When Ga₃AlCO₄ in Cc, no. 9 is calculated with LDA (remark: doubtful: it includes the strain energy of another functional's geometry), the excess enthalpy over a mechanical mixture of Cmc21 Al₄CO₄ and Cmc21 Ga₄CO₄ is 5.346 meV/atom.